Computed values

## pristine (-111) facet of m-HfO₂, one impact of a neutral 50 eV Ar atom, normally incident, aimed 0.83 Å from O at depth 1.0 Å and 1.46 Å from Hf at depth 1.5 Å, substrate temperature 0 K, depths relative to the highest substrate atom, negative above it
r2SCAN molecular dynamics results
remark: one trajectory, not a mean
potential energy change at 26.5 fs: 22.60 eV
potential energy change at 31.8 fs: 19.25 eV
potential energy change at 93.7 fs: 29.05 eV
potential energy change at 214.4 fs: 25.88 eV
potential energy change at 279.7 fs: 22.33 eV
potential energy change at 339.9 fs: 18.75 eV

## Si(110) with a monolayer of H in on-top sites (one per top-layer Si), recoil ejection of SiH from the surface, kick 25° from the outward normal at a random open azimuth to the group SiH as a whole, which has 3 Si-Si bonds to the surface and whose Si lies 1.22 Å below the highest atom, 1.25 nm² cell at 0 K, one trajectory after a recoil of 11.61 eV
r2SCAN molecular dynamics results
potential energy change at 7.28 fs: 1.42 eV
potential energy change at 13.63 fs: 3.20 eV
potential energy change at 21.46 fs: 4.96 eV
potential energy change at 30.11 fs: 6.42 eV
potential energy change at 40.53 fs: 6.80 eV
potential energy change at 53.05 fs: 6.86 eV